Simulation summary

| formula | space group | theory | remark | top zone-centre optical mode [1/cm] |
|---|---|---|---|---|
| hexagonal CaYPt4Zn2 | P-6m2, hexagonal | PET-OMat-S (machine-learned potential) | without LO-TO splitting | 204 |
| tetragonal MgPbP2 | I-42d, tetragonal | PBEsol | without LO-TO splitting | 355 |